With HSE06 hybrid DFT, we obtain for Hg4Te3S (P-43m) (remark: doubtful: it includes the strain energy of another functional's geometry) an energy of mixing from HgTe and HgS in the F-43m structure of 24.36 meV/atom.